Calculated properties

Within AM05, monoclinic F2O2Rb in C2/m, No. 12 (remark: doubtful: it relaxed to a cell whose proportions differ from the given one's by over 8%) is found to have a D(E) averaged from about 0.2 eV below to about 0.2 eV above EF of 1.021 states/eV per atom.